Computed values

Q: What does HSE give for ordered Sc0.25Ga0.75N (No. 215)?
A: The volume is 12 Å³ per atom.

Q: What does HSE give for the (110) surface of LaAu2 (Imma) (5.9 Å film)?
A: The density of states within about 0.2 eV of the Fermi level is 0.600 states/eV per atom.